AlB2-type magnesium diboride, Bi_Mg, 6.25% Bi doping by DFT (PBEsol) -> density of electronic states g(E) within roughly 0.4 eV on either side of the Fermi level 0.220 states/eV per atom
MnIrPt2 (space group #123), Ag_Ir, sublattice concentration 1/8 by DFT-LDA -> density of electronic states g(E) within roughly 0.4 eV on either side of the Fermi level 0.903 states/eV per atom, spin polarisation in the vicinity of the Fermi level -0.28 %, total magnetization of the cell 0.303 μB, maximum local spin moment 3.461 μB
AgZn2Ga (space group #160) by vdW-DF3-opt2 -> density of electronic states g(E) within roughly 0.4 eV on either side of the Fermi level 0.287 states/eV per atom
chalcopyrite CuAlS2 (space group I-42d), Te substituting for S, 1 in 16 by HSE12s -> computed maximum bandgap in the neighbourhood of the Fermi energy 2.822 eV, computed electronic gap between occupied and empty levels 2.822 eV [measured: undoped CuAlS2 (chalcopyrite, I-42d): band gap 3.5 eV]
PdAu7Ag4 (space group #2) by DFT (PBEsol) -> density of electronic states g(E) within roughly 0.4 eV on either side of the Fermi level 0.280 states/eV per atom
MnCo2 (space group Cmcm), (001) surface, 9.7 Å film by vdW-DF2 (remark: doubtful) -> work function φ 5.42 eV
Rb2CuAgHfTe4 (space group #21) by PET-OMat-S (machine-learned potential) -> K_0 18 GPa
TiPt2S5Se (space group P3m1), I substituting for Se, 1 in 4 by PET-OMat-S+D3(BJ) (machine-learned potential) -> energy of substitution -0.05 eV